monoclinic hafnium oxide in P2_1/c, #14, Rh at an interstitial site, overall spin moment 1 μB when the defect charge is +2, 0 μB when it is +1 by HISS (remark: the host also self-traps holes; such values missed their lab check) -> emission width at 0 K (hole capture at charge +1) 0.49 eV
4H-silicon carbide in P6_3mc, #186, Nb on the Si site, quasi-cubic Si site, spin moment 1 μB in charge state 0 and 2 μB in charge state -1 by DFT (r2SCAN) (remark: such values missed their lab check) -> emission width at 0 K (hole capture at charge -1) 0.33 eV
β-Si3N4 in P63/m, vacancy of N next to a vacancy of Si, on the N site with 3 Si neighbours at a mean 1.73 Å, net spin 1 μB at charge -2 and 0 μB at charge -3 by hybrid DFT (HSE06) (remark: one charge is never the lowest (negative U); such values missed their lab check) -> emission width at 0 K (electron capture at charge -2) 0.60 eV, emission width at 0 K (hole capture at charge -3) 0.48 eV
diamond cubic Si in Fd-3m, In on Si's site next to a vacancy of Si, net spin 0 μB at charge +1 and 1 μB at charge 0 by DD-r²SCAN (remark: it has rearranged away from the named sites; such values missed their lab check) -> emission width at 0 K (electron capture at charge +1) 0.06 eV, emission width at 0 K (hole capture at charge 0) 0.07 eV
wurtzite gallium nitride in P6_3mc, #186, Ga vacancy defect paired with Mn on the Ga site, overall spin moment 2 μB when the defect charge is -1, 3 μB when it is -2 by HISS (remark: the spin is unsure; may be a broken-symmetry spin state; such values missed their lab check) -> emission width at 0 K (electron capture at charge -1) 0.45 eV, emission width at 0 K (hole capture at charge -2) 0.43 eV
low quartz (silica), Ir on the Si site, overall spin moment 1 μB when the defect charge is +2, 0 μB when it is +1 by DD-r²SCAN (remark: such values missed their lab check) -> emission width at 0 K (electron capture at charge +2) 0.56 eV
monoclinic zirconia, Ge on the Zr site, overall spin moment 0 μB when the defect charge is 0, 1 μB when it is -1 by DFT (r2SCAN) (remark: one charge is never the lowest (negative U); the host also self-traps holes; such values missed their lab check) -> emission width at 0 K (hole capture at charge -1) 0.48 eV
ordered Hf0.5Zr0.5O2 in Pc, #7, Pt on the Hf site, overall spin moment 1 μB when the defect charge is -5, 0 μB when it is -6 by DFT (r2SCAN) (remark: it has rearranged away from the named sites; one charge is never the lowest (negative U); an unsure charge correction; the host also self-traps holes; such values missed their lab check) -> emission width at 0 K (hole capture at charge -6) 0.45 eV